## ordered Sn0.25Si0.75 (space group P-4m2), at a pressure of 2 GPa
PBEsol+SOC results
remark: without LO-TO splitting
highest-frequency Γ mode without LO–TO splitting: 468 1/cm

## O5Sb2 (space group Fdd2), (001) biaxial strain, ε = +2%
r²SCAN results
remark: without LO-TO splitting
highest-frequency Γ mode without LO–TO splitting: 896 1/cm

## LiNiSi2Y (space group I-4m2)
r²SCAN results
remark: without LO-TO splitting
highest-frequency Γ mode without LO–TO splitting: 529 1/cm

## AlCl6MgTl (space group P312)
r²SCAN results
remark: without LO-TO splitting
highest-frequency Γ mode without LO–TO splitting: 376 1/cm

## As2B3Sb (space group Imm2), (010) biaxial strain, ε = +2.4%
r²SCAN results
remark: without LO-TO splitting
highest-frequency Γ mode without LO–TO splitting: 662 1/cm

## Pd3W (space group I4/mmm), at a pressure of 2.5 GPa
HSE results
remark: without LO-TO splitting
highest-frequency Γ mode without LO–TO splitting: 237 1/cm

## GeRhV (space group F-43m)
LDA results
remark: without LO-TO splitting
highest-frequency Γ mode without LO–TO splitting: 264 1/cm

## LaRu2Si2N (space group I4/mmm), -1.5% uniaxial strain along [110]
PET-OMat-S (machine-learned potential) results
remark: without LO-TO splitting
highest-frequency Γ mode without LO–TO splitting: 951 1/cm

## Ga6InP7 (space group R3m), at a pressure of 2 GPa
GGA-PBEsol results
remark: without LO-TO splitting
highest-frequency Γ mode without LO–TO splitting: 396 1/cm

## TiZrPtSe6 (space group P312)
r²SCAN+rVV10 results
remark: without LO-TO splitting
highest-frequency Γ mode without LO–TO splitting: 260 1/cm

## K3In2Br5 (space group I4/mmm), +2.25% shear strain between [110] and [001]
GGA-PBEsol results
remark: without LO-TO splitting
highest-frequency Γ mode without LO–TO splitting: 135 1/cm

## stannite Cu2ZnGeSe4 (space group I-42m), -2% biaxial strain in the (001) plane
r²SCAN results
remark: without LO-TO splitting
highest-frequency Γ mode without LO–TO splitting: 272 1/cm

## Au2GeSe2Te2Zn (space group P1)
PET-MAD-S 1.6 (machine-learned potential) results
remark: without LO-TO splitting
highest-frequency Γ mode without LO–TO splitting: 256 1/cm

## KYO2 (space group P63/mmc)
GGA-PBEsol results
remark: without LO-TO splitting
highest-frequency Γ mode without LO–TO splitting: 509 1/cm

## TiPTe (space group Immm)
GGA-PBEsol results
remark: without LO-TO splitting
highest-frequency Γ mode without LO–TO splitting: 338 1/cm

## CdPb2S3 (space group Immm), (001) biaxial strain, ε = -1.6%
GGA-PBEsol results
remark: without LO-TO splitting
highest-frequency Γ mode without LO–TO splitting: 236 1/cm